Simulation summary

Q: What does revTPSS give for Ba2RuSnO6 (P4/mmm) (-1% uniaxial strain along [100])?
A: The density of states within about 0.2 eV of the Fermi level is 0.258 states/eV per atom, the spin polarisation near the Fermi level is -76.49 % and the largest spin moment on one atom is 1.456 μB.

Q: What does PBE give for RuCoNiSi6 (P3m1) (+1% biaxial strain in the (0001) plane)?
A: The density of states within about 0.2 eV of the Fermi level is 0.367 states/eV per atom.

Q: What does PBE give for SbFeNi2O6 (R3) (remark: doubtful)?
A: The density of states within about 0.2 eV of the Fermi level is 0.346 states/eV per atom.

Q: What does PBEsol give for TaIrSi2 (Pmc2_1, #26)?
A: The density of states within about 0.2 eV of the Fermi level is 0.321 states/eV per atom.

Q: What does PBE give for FeNi (Pm-3m)?
A: The density of states within about 0.2 eV of the Fermi level is 1.603 states/eV per atom, the mean Fermi velocity is 2.640 10⁵ m/s, the spin polarisation near the Fermi level is -79.18 % and the largest spin moment on one atom is 2.809 μB.
As measured, Fe0.5Ni0.5 (alloy, Fm-3m) has an ordered moment of 2.6 μB (for Fe, neutron diffraction and magnetometry).

Task: estimate the optB86b-vdW result for GaIn2N2As (P3m1).
Answer: density of states within about 0.2 eV of the Fermi level 0.097 states/eV per atom

Q: What does PBEsol give for KLiCrCl6 (F-43m, #216)?
A: The density of states within about 0.2 eV of the Fermi level is 0.608 states/eV per atom, the spin polarisation near the Fermi level is 97.99 % and the largest spin moment on one atom is 2.052 μB.

Task: estimate the PBE result for cubic BaNbO3 (+3% shear, axes [110] and [001]).
Answer: density of states within about 0.2 eV of the Fermi level 0.262 states/eV per atom, energy relative to the unstrained cell 3.191 meV/atom and shear stress 2.429 GPa

Task: estimate the PBE result for fcc Ag (-1.5% [110] uniaxial strain).
Answer: density of states within about 0.2 eV of the Fermi level 0.261 states/eV per atom and mean Fermi velocity 14.21 10⁵ m/s

Q: What does PBE give for Hf2ZrTiN4 (R3m) (+1.5% uniaxial strain along [11-20], other dimensions held)?
A: The density of states within about 0.2 eV of the Fermi level is 0.318 states/eV per atom.

Q: What does WC give for CoPtNi2Si4 (Pm)?
A: The density of states within about 0.2 eV of the Fermi level is 0.267 states/eV per atom.

Task: estimate the SCAN result for CoNiCu (I4mm, #107).
Answer: density of states within about 0.2 eV of the Fermi level 0.688 states/eV per atom, mean Fermi velocity 3.962 10⁵ m/s, spin polarisation near the Fermi level -60.78 % and largest spin moment on one atom 1.940 μB

Task: estimate the PBEsol result for LaHg (Pm-3m, #221) (same cell size and shape as LaZn).
Answer: density of states within about 0.2 eV of the Fermi level 1.171 states/eV per atom and mean Fermi velocity 4.366 10⁵ m/s

Q: What does PBEsol give for TiNbO4 (Cmmm, #65)?
A: The density of states within about 0.2 eV of the Fermi level is 0.595 states/eV per atom.

Q: What does rev-vdW-DF2 give for MnP-type NiSi (Pnma) (+1% biaxial strain in the (001) plane)?
A: The density of states within about 0.2 eV of the Fermi level is 0.256 states/eV per atom.

Q: What does LDA give for NbTaCSi (Pmm2, #25) (same cell size and shape as NbWCSi)?
A: The density of states within about 0.2 eV of the Fermi level is 0.453 states/eV per atom and the mean Fermi velocity is 2.883 10⁵ m/s.

Task: estimate the LDA (VWN) result for Ge2BiGaSe5 (P3m1, #156).
Answer: density of states within about 0.2 eV of the Fermi level 0.326 states/eV per atom

Q: What does PBEsol+D3(BJ) give for NaAs (P4/mmm, #123)?
A: The density of states within about 0.2 eV of the Fermi level is 0.265 states/eV per atom, the mean Fermi velocity is 12.15 10⁵ m/s and the energy relative to the P212121 structure is 51.24 meV/atom.

Q: What does WC give for CrMoN2 (P-3m1, #164) (remark: doubtful)?
A: The density of states within about 0.2 eV of the Fermi level is 0.677 states/eV per atom and the mean Fermi velocity is 4.390 10⁵ m/s.

Q: What does PBEsol give for MnFeCoSn (F-43m, #216)?
A: The density of states within about 0.2 eV of the Fermi level is 0.803 states/eV per atom, the mean Fermi velocity is 1.590 10⁵ m/s, the spin polarisation near the Fermi level is 70.41 % and the largest spin moment on one atom is 2.827 μB.

Q: What does LDA give for Pd3Pt2NiSi3 (Pm)?
A: The density of states within about 0.2 eV of the Fermi level is 0.212 states/eV per atom.

Q: What does PBEsol give for Ta2CN (P-6m2, #187) (+2.4% [0001] uniaxial strain)?
A: The density of states within about 0.2 eV of the Fermi level is 0.541 states/eV per atom and the mean Fermi velocity is 3.773 10⁵ m/s.

Task: estimate the r2SCAN result for HfZr3C4 (P4/mmm) (+1% biaxial strain in the (001) plane).
Answer: density of states within about 0.2 eV of the Fermi level 0.127 states/eV per atom

Task: estimate the LDA result for ScNbP2I2 (P2/m, #10).
Answer: density of states within about 0.2 eV of the Fermi level 0.382 states/eV per atom

Q: What does PBE give for InTe (P6_3/mmc, #194)?
A: The density of states within about 0.2 eV of the Fermi level is 0.361 states/eV per atom, the shear modulus (Hill average) is 21.32 GPa, the Young's modulus (Hill average) is 54.25 GPa, the Poisson's ratio (Hill average) is 0.273, the longitudinal speed of sound in a polycrystal is 3.247 km/s and the transverse speed of sound in a polycrystal is 1.815 km/s.

Q: What does PBE give for IrCo2Si6 (P-3m1, #164) (under 5 GPa)?
A: The density of states within about 0.2 eV of the Fermi level is 0.326 states/eV per atom.

Q: What does r²SCAN+D3(BJ) give for In2SbAlAs4 (P3m1, #156) (remark: doubtful)?
A: The density of states within about 0.2 eV of the Fermi level is 0.094 states/eV per atom.

Task: estimate the r²SCAN+SOC result for TaW6 (C2/m, #12) ((001) biaxial strain, ε = -2.4%) (remark: doubtful: the k-mesh, or the interpolation on it, may be too coarse).
Answer: density of states within about 0.2 eV of the Fermi level 0.353 states/eV per atom

Q: What does PBE give for PtNiGe2 (Pmc2_1, #26) (+2% [001] uniaxial strain)?
A: The density of states within about 0.2 eV of the Fermi level is 0.302 states/eV per atom, the energy relative to the unstrained cell is 2.155 meV/atom and the uniaxial stress, positive in tension is 2.127 GPa.

Task: estimate the r²SCAN+rVV10 result for CdZnO2 (P4/mmm, #123).
Answer: density of states within about 0.2 eV of the Fermi level 0.064 states/eV per atom

Task: estimate the PBEsol result for ZrTi4N5 (C2/m, #12) (-3% [010] uniaxial strain).
Answer: density of states within about 0.2 eV of the Fermi level 0.389 states/eV per atom, energy relative to the unstrained cell 12.61 meV/atom and uniaxial stress, positive in tension -13.83 GPa

Q: What does r2SCAN give for Ag3In3GaSb (Pm, #6) (same cell size and shape as Ag3In3SnSb)?
A: The density of states within about 0.2 eV of the Fermi level is 0.309 states/eV per atom.